Simulation summary

a-SiO2 with CH3 bonded to surface Si at 4.1 groups/nm², C atom (in C6H10; bonded to 2 H and 2 C; one of 2 alike) of reacted 3-hexyne (turned into C7H13 (with CH3 from the slab, on Si)), adsorbed at an areal density of 0.69/nm²
functional: PBEsol ΔSCF on r2SCAN+rVV10 geometries
remark: not checked against measurements; one small patch, and a learned potential made the glass; other products may be lower
core-level C 1s binding-energy shift (relative to C bonded to 2 H and 2 C in gaseous hexyne): -1.88 eV